Computed values

- triclinic Lu₃YAc₄O₁₂ (P-1): r2SCAN volumetric mass density 9.18 g/cc, energy relative to competing phases 1 meV per atom, E_coh 7.03 eV per atom
- tetragonal CrFe₂B₂ (P4/mbm): PBE volumetric mass density 7.02 g/cc, energy relative to competing phases 177 meV per atom, E_coh 5.51 eV per atom, electronic DOS g(E_F) 0.92 per eV per atom